Computed values

## TaMo2N3 [#155]
DFT-r2SCAN results
incompressibility: 363 GPa

## C6H10INO2 [P-1], at 4 GPa
r²SCAN+D3(BJ) results
remark: doubtful
me*: 2.92 m₀

## C12H12N2Te2 [#2], at a pressure of 4 GPa
HSE06+D3(BJ) results
calculated Eg^dir: 1.870 eV
hole effective mass mh* harmonically averaged over directions: 0.820 m₀

## CuMoO4 [C2/c]
DFT-HSE06 results
remark: doubtful: it includes the strain energy of another functional's geometry
ΔEf: -1.44 eV atom⁻¹
experimental value: CuMoO4 (P-1): formation enthalpy -225 kcal/mol (298 K)

## Ni3AgIn5 [#119]
WC results
near-Fermi-level density of states (DOS, window half-width ≈ 0.2 eV): 0.510 states/eV per atom

## Sn3Ge3Cl16 [#1], uniaxial strain ε = +4.5% along [100]
r²SCAN+rVV10 results
calculated Eg: 1.79 eV

## YUO4 [#123], +1.6% equibiaxial strain in (001)
PBEsol+U+SOC results
magnetic moment: 0.12 μB per atom

## In2Ga2ZnCuO8 [Pm], -1% uniaxial strain along [010]
DFT-PBEsol results
average volume per atom: 11.6 Å³ per atom

## Ba4Ca2SnGeTe8 [#12]
DFT-r2SCAN results
shortest Ca–X distance (X in the first shell): 3.231 Å
longest Ca–neighbour distance in the first coordination sphere: 3.238 Å

## Cd7O3Te4 [#160]
DFT-PBEsol results
average volume per atom: 25.3 Å³ per atom

## ScIn2Ga2N5 [#44]
DFT-r2SCAN results
remark: without LO-TO splitting
highest phonon wavenumber at q = 0 (without LO–TO splitting): 679 cm-1

## InSH [#6]
HSE06+D3 results
me*: 0.32 m₀

## MnWC2 [#194]
DFT-HSE06 results
calculated Eg: 0.00 eV

## MgNi2TaO6 [#146]
CHGNet 0.3.0 (machine-learned potential) results
second-order elastic constant C44: 35.44 GPa
polycrystalline Poisson's ratio ν (Hill average): 0.331
polycrystalline P-wave velocity: 4.838 km/s
vt (polycrystal): 2.433 km/s
elastic Debye temperature θD: 368.6 K

## W6PtAl [#200]
r²SCAN+rVV10 results
calculated Eg: 0.00 eV

## HfSTe [#11]
r²SCAN+rVV10 results
crystallographic density Dx: 6.746 g/cm³
average nearest-neighbor distance: 2.646 Å
length of lattice vector a: 6.551 Å
b-axis lattice constant: 3.808 Å
lattice parameter c: 6.704 Å
conventional unit-cell parameter β: 95.37 deg

## GeTiO3 [P4mm], on the lattice of GeZrO3
DFT-HSE06 results
onset of the high-absorption region (α ≥ 10/μm): 4.119 eV
reflectivity at 589 nm: 14.76 %
refractive index at 589 nm: 2.248
absorption index k at 589 nm: 0.000
refractive index at 193 nm: 2.939
absorption index k at 193 nm: 1.055

## catangasite (Ca3Ga3Si2TaO14)
DFT-PBEsol results
calculated Eg: 4.03 eV

## AuCuSb [#198]
BEEF-vdW results
near-Fermi-level density of states (DOS, window half-width ≈ 0.4 eV): 0.446 states/eV per atom

## PdAg [P21/m], on the lattice of AuAg
MACE-MPA-0 (machine-learned potential) results
incompressibility: 71 GPa

## cubic double perovskite Ba2GdNbO6
DFT-r2SCAN results
magnetic moment: 0.70 μB per atom

## FeRh2Ge [I4/mmm], spins parallel
MGGAC results
magnetic moment: 1.04 μB per atom
experimental value: FeRh2Ge (L21 type, tetragonally distorted, I4/mmm): saturation moment per atom 0.547 μB (77 K, in 3 kOe field, may be unsaturated)

## C [#206]
GFN1-xTB (tight binding) results
energy difference ΔE with respect to the C2/m phase: 525.9 meV atom⁻¹

## CaCdCu4O6 [#11]
SevenNet-l3i5 (machine-learned potential) results
lowest zone-centre optic mode frequency (negative when imaginary): 61.90 cm-1

## Sc4PdAu2Ga [#166]
MACE-MPA-0 (machine-learned potential) results
average volume per atom: 19.3 Å³ per atom

## C10H7N3 [P-1]
DFT (LDA) results
calculated Eg^dir: 2.165 eV

## SrCF [#12], -3% equibiaxial strain in (001)
HSEsol results
me*: 0.82 m₀

## In2Si2P3Br3, two-dimensional structure
evGW0@PBEsol results
calculated Eg^dir: 3.107 eV

## Co3Pt2 [#164], -1.5% equibiaxial strain in (0001)
WC results
near-Fermi-level density of states (DOS, window half-width ≈ 0.2 eV): 0.912 states/eV per atom
spin polarization near EF: -36.36 %
largest single-site spin moment (m_max): 1.849 μ_B

## La2In2Ge2O [#139]
SevenNet-0 (machine-learned potential) results
ΔEf: -0.93 eV atom⁻¹

## CsPdO6Br [#149]
DFT-HSE06 results
calculated Eg: 3.02 eV

## Ti2MnFe [#225]
DFT-r2SCAN results
remark: doubtful
near-Fermi-level density of states (DOS, window half-width ≈ 0.4 eV): 0.720 states/eV per atom
spin polarization near EF: -63.50 %
largest single-site spin moment (m_max): 1.158 μ_B
mL (most magnetic element): 0.023 μ_B